Crystal  Space group  Functional  Remark  Result  measured
MgRh₃SiB  P-62m  PBEsol, Reuss's bound at 300 K  -  Reuss lower bound on the bulk modulus at T = 300 K from GGA-PBEsol 201.7 GPa  -
KCd₄SbP₂  R-3m  r²SCAN+rVV10, averaged at 300 K  -  direction-averaged hole mass 0.45 m0  -
PrCoO₃  R-3c  r2SCAN meta-GGA  4f moments left out  net magnetic moment μ 0.00 Bohr magnetons per atom  -
TlSe-type TlInS₂  I4/mcm  r²SCAN+rVV10  -  E_f -0.68 eV per atom  -
Li₃BaCd₂P₃  R3m  r²SCAN+rVV10  -  mass density 4.36 g/cm³; formation energy with respect to competing phases 6 meV per atom; cohesive energy 3.03 eV per atom  -
NbGaGe  Cmcm  r2SCAN meta-GGA  -  mass density 8.00 g/cm³; formation energy with respect to competing phases 13 meV per atom; cohesive energy 4.74 eV per atom; total DOS at the Fermi energy 0.24 per eV per atom  -
BiGaO₃  Pm  r2SCAN meta-GGA  -  clamped-ion dielectric permittivity ε(∞) 5.09; lowest optical phonon frequency at Γ 59 cm⁻¹; highest phonon frequency at Γ with the non-analytical term correction 696 cm⁻¹; mean infrared-active phonon frequency 66 cm⁻¹  -
CsIF  I4/mmm  r²SCAN+rVV10  -  calculated min. direct gap 2.20 eV  -
Mg₇HgTa₄O₁₈  P3  r2SCAN meta-GGA  -  mass density 6.86 g/cm³; formation energy with respect to competing phases 27 meV per atom; cohesive energy 6.08 eV per atom  -
LiBeBr₃  C2/c  r²SCAN+rVV10  -  cell volume per atom 22.6 Å^3/atom  -
NiAs-type CrSe  P6₃/mmc  r²SCAN+rVV10  -  energy of the lowest non-ferromagnetic order relative to the ferromagnetic state 18.5 meV per magnetic atom  -
MgPdF₆  R-3  G0W0 from r²SCAN, before the exciton  -  calculated fundamental gap from G0W0 without electron–hole interaction 5.69 eV  -
BaLaF₅  R3m  r2SCAN meta-GGA  -  calculated E_gap 6.20 eV  -
barium monoferrite (BaFe₂S₄)  -  HSE06 hybrid DFT  -  calculated min. direct gap 2.60 eV  -
foordite SnNb₂O₆  -  HSE06 hybrid DFT  -  calculated E_gap 2.45 eV  optical gap 2.3 eV (powder, diffuse reflectance)
Bi₃Se₄Br  C2/m  r²SCAN+rVV10  -  mass density 7.37 g/cm³; formation energy with respect to competing phases 4 meV per atom; cohesive energy 3.00 eV per atom  -